{"formula": "CuIn", "sg": "No. 166", "xc": "PBEsol", "crystal density [g/cm^3]": 8.523, "average nearest-neighbour interatomic distance [angstrom]": 2.737, "length of lattice vector a [angstrom]": 3.121, "unit-cell parameter c [angstrom]": 12.36, "mean Cu-site bond distance (CN = 6) [angstrom]": 2.737}
{"formula": "Li2TaSbO6", "sg": "No. 148", "xc": "SevenNet-0 (machine-learned potential)", "lowest q = 0 optical phonon frequency ν_opt (minus sign if imaginary) [1/cm]": 133.7}
{"formula": "InGaAlP3", "sg": "No. 44", "case": "under biaxial strain of +1% in the (001) plane", "xc": "PBE", "energy difference ΔE with respect to the unstrained lattice [meV/atom]": 1.499, "mean biaxial stress (tension positive) [GPa]": 1.090}
{"formula": "CdI2-type FeBr2", "sg": "P-3m1", "xc": "rev-vdW-DF2", "lowest q = 0 optical phonon frequency ν_opt (minus sign if imaginary) [1/cm]": 91.94}